DFT results

When rhombohedral TlDySe<sub>2</sub> [R-3m] is calculated with r2SCAN+rVV10 shifted to the HSE06 gap, the ordinary-ray index of refraction at a wavelength of 589 nm is 2.98 and the refractive index n in the crystallographic c direction at λ = 589 nm is 3.11.